First-principles data

| Compound | System | Functional | Remark | Core-level Ir 4f7/2 binding energy (from the Fermi level, calibrated to one measured line) [eV] | Core-level Ir 4f7/2 binding-energy shift (relative to the substrate's own line) [eV] |
|---|---|---|---|---|---|
| adsorbate-free Ir (111) facet | surface Ir atom (bonded to 9 Ir, and to Mg of the adsorbate; level with the adsorbate-free surface's top heavy atom; one of 3 alike) beside reacted MgCp2 (split into C5H5Mg (on Ir) and C5H5 (on Ir)), adsorption density 0.98 nm⁻² | RPBE ΔSCF on r²SCAN+rVV10 geometries | its lab check passed, but had no case like this; other products may be lower | 60.31 | -0.50 |